First-principles data

* α-cristobalite SiO2(101) surface with 2.4 OSi(CH3)3 and 2.4 OH groups per nm², C atom (in a molecule with no bond to the surface; bonded to 3 H and O; C-O 1.41 Å) of intact adsorbed Hf(OMe)4, surface coverage 0.61 nm⁻²: HSE06 ΔSCF on r²SCAN+rVV10 geometries (remark: not checked against measurements; one of several forms of this termination) C 1s core-level shift vs. C bonded to 3 H and O in gaseous hafnium tetramethoxide -1.39 eV
* clean (-111) face of HfO2 in the monoclinic phase, C atom (in CH3S; bonded to 3 H and S) of reacted MeSH (split into CH3S (on Hf) and H (on O)), surface coverage 0.76 nm⁻²: r²SCAN ΔSCF on r²SCAN+rVV10 geometries (remark: not checked against measurements; other products may be lower) core-level C 1s binding-energy shift (relative to C bonded to 3 H and S in gaseous MeSH) -1.45 eV, initial-state part of the C 1s shift (relative to C bonded to 3 H and S in gaseous MeSH) 0.22 eV, final-state (screening) part of the C 1s shift (relative to C bonded to 3 H and S in gaseous MeSH) -1.67 eV